Calculated properties

He/1H-MoS$_{2}$ (one He atom, free-standing monolayer, one top-side V_S), at the penetration transition state
functional: HSE06-D3(BJ) on r2SCAN+rVV10 geometries
size of the largest atomic moment that opposes the main one (in its PAW sphere): 0.57 μB
size of the largest atomic moment (in its PAW sphere): 0.68 μB
calculated gap between the filled and empty levels at Γ (in a periodic sheet of 80 atoms): 1.07 eV

one Ar atom on free-standing graphene with a six-atom hole (one ring), at the physisorption minimum
functional: r2SCAN+rVV10
size of the largest atomic moment that opposes the main one (in its PAW sphere): 0.58 μB
size of the largest atomic moment (in its PAW sphere): 0.58 μB